crystal & space group & functional & result & experiment \\
\hline
Na$_{23}$Ba$_6$B$_{30}$ & Pmmm & r2SCAN & theoretical density 2.09 g/cm3; energy above the convex hull of competing phases 30 meV atom⁻¹; cohesive energy (E$_{coh}$) 4.04 eV atom⁻¹; D(E$_F$) 0.20 per eV per atom & - \\
GeAsTe$_3$ & R-3 & r²SCAN+rVV10 & theoretical density 5.85 g/cm3; energy above the convex hull of competing phases 5 meV atom⁻¹; cohesive energy (E$_{coh}$) 2.95 eV atom⁻¹ & - \\
bismuth bromide & R-3 & r²SCAN+D4 & theoretical density 5.17 g/cm3; energy above the convex hull of competing phases -320 meV atom⁻¹ & BiBr3 (P21/c): density 5720 kg/m³, or 5.72 g/cm³ (298 K) \\
tetragonal zirconium tetrafluoride & - & r2SCAN & theoretical density 4.58 g/cm3; energy above the convex hull of competing phases -345 meV atom⁻¹; cohesive energy (E$_{coh}$) 5.89 eV atom⁻¹ & ZrF4 (C2/c): density 4.5 g/cm³, cohesive energy 5.85 eV per atom (heats of formation) \\
ZrSnO4 & Pnc2 & r2SCAN & theoretical density 6.23 g/cm3; energy above the convex hull of competing phases 44 meV atom⁻¹; cohesive energy (E$_{coh}$) 6.15 eV atom⁻¹ & - \\
Sb$_3$Te$_2$S & P-3m1 & r²SCAN+rVV10 & theoretical density 5.97 g/cm3; energy above the convex hull of competing phases 10 meV atom⁻¹; cohesive energy (E$_{coh}$) 2.90 eV atom⁻¹; D(E$_F$) 0.00 per eV per atom & - \\
strontium bromide & Pnma & r²SCAN+rVV10 & theoretical density 4.57 g/cm3; energy above the convex hull of competing phases -829 meV atom⁻¹; cohesive energy (E$_{coh}$) 4.06 eV atom⁻¹ & SrBr2 (P4/n): density 4.22 g/cm³ (288 to 298 K), cohesive energy 263.6 kcal/mol \\
Li$_2$CaNiH$_4$ & I-42m & r2SCAN & theoretical density 2.57 g/cm3; energy above the convex hull of competing phases 81 meV atom⁻¹; cohesive energy (E$_{coh}$) 2.81 eV atom⁻¹ & - \\
Ba(SeH)$_2$ & P2$_1$2$_1$2$_1$ & r²SCAN+rVV10 & theoretical density 3.91 g/cm3; energy above the convex hull of competing phases 25 meV atom⁻¹; cohesive energy (E$_{coh}$) 3.42 eV atom⁻¹ & - \\
RbBaAs & F-43m & r²SCAN+rVV10 & theoretical density 4.01 g/cm3; energy above the convex hull of competing phases 93 meV atom⁻¹; cohesive energy (E$_{coh}$) 2.94 eV atom⁻¹ & - \\
Au$_4$TlPbSb$_2$ & Pm & r2SCAN & theoretical density 11.51 g/cm3; energy above the convex hull of competing phases 19 meV atom⁻¹; cohesive energy (E$_{coh}$) 3.03 eV atom⁻¹; D(E$_F$) 0.21 per eV per atom & - \\
LaPdSi$_3$ & I4mm & r2SCAN & theoretical density 5.95 g/cm3; energy above the convex hull of competing phases 5 meV atom⁻¹; cohesive energy (E$_{coh}$) 5.13 eV atom⁻¹; D(E$_F$) 0.25 per eV per atom & - \\